Simulation summary

Crystal & System & Method & Remark & Energy of the conduction valley at 0.33 of the way from Γ to Z relative to the band edge (undoped host) [eV] & Change on doping in the energy of the conduction valley at 0.33 of the way from Γ to Z relative to the band edge [eV] \\
\hline
heavily In-doped Si3Ge (P-4m2) with 2.08% substitution on the Si sublattice (7.5×10²⁰ cm⁻³) & ordered alloy, periodic array of neutral dopants, site beside 2 Si and 2 Ge, at the undoped r2SCAN lattice, site symmetry mm2, no spin-orbit coupling & HSE06 on r2SCAN geometries & not checked against measurements; another form is close in energy, and other methods may prefer it & 0.179 & 0.008 \\
heavily In-doped Si3Ge (P-4m2) with 6.25% substitution on the Ge sublattice (7.5×10²⁰ cm⁻³) & ordered alloy supercell, periodic charge-neutral doping, pristine r2SCAN lattice constants, SOC not included & TASK on r2SCAN geometries & not checked against measurements & 0.254 & -0.007 \\
heavily As-doped Si3Ge (P-4m2) with 2.08% substitution on the Ge sublattice (2.5×10²⁰ cm⁻³) & ordered alloy supercell, periodic charge-neutral doping, pristine r2SCAN lattice constants, SOC not included & TASK on r2SCAN geometries & not checked against measurements & 0.254 & 0.026 \\
heavily Al-doped Si3Ge (P-4m2) with 3.12% substitution on the Ge sublattice (3.8×10²⁰ cm⁻³) & ordered alloy supercell, periodic charge-neutral doping, pristine r2SCAN lattice constants, SOC not included & TASK on r2SCAN geometries & not checked against measurements & 0.254 & -0.012 \\
heavily As-doped Si3Ge (P-4m2) with 1.56% substitution on the Ge sublattice (1.9×10²⁰ cm⁻³) & ordered alloy supercell, periodic charge-neutral doping, pristine r2SCAN lattice constants, SOC not included & LAK on r2SCAN geometries & not checked against measurements & 0.156 & 0.019 \\
Si3Ge:As (P-4m2, 4.17% of Si sites, [As] = 1.5×10²¹ cm⁻³) & ordered alloy, periodic array of neutral dopants, site beside 2 Si and 2 Ge, at the undoped r2SCAN lattice, site symmetry mm2, no spin-orbit coupling & LAK on r2SCAN geometries & not checked against measurements; another form is close in energy, and other methods may prefer it & 0.156 & -0.042 \\
Si3Ge (P-4m2) with C on 12.5% of the Ge sites (1.5×10²¹ cm⁻³) & ordered alloy, periodic array of neutral dopants, at the undoped r2SCAN lattice, no spin-orbit coupling & LAK on r2SCAN geometries & not checked against measurements & 0.156 & 0.012 \\
heavily Sn-doped Si3Ge (P-4m2) with 2.08% substitution on the Si sublattice (7.5×10²⁰ cm⁻³) & ordered alloy, periodic array of neutral dopants, site beside 2 Si and 2 Ge, at the undoped r2SCAN lattice, site symmetry mm2, no spin-orbit coupling & HSE06 on r2SCAN geometries & not checked against measurements; another form is close in energy, and other methods may prefer it & 0.179 & -0.002 \\